DFT results

According to GGA-PBEsol, CuNdSi (I41md) has a density of 6.65 g/cm³ and a states at Fermi level of 0.85 per eV per atom.
At the the learned potential PET-MAD (at r2SCAN's structures) level, SrBeSi (P63/mmc) shows a formation energy by a learned potential of -0.351 eV per atom, a height by a learned potential above the mixture, or above the other try of 33 meV per atom and a pressure by a learned potential at DFT's cell of -0.4 GPa.
At the r²SCAN level, the (201) surface of YbRhGe (Pnma) shows a work function of 3.44 eV.
According to r²SCAN, AcAl2LaO6 (Fm-3m) has a net magnetic moment of 0.00 μB per atom.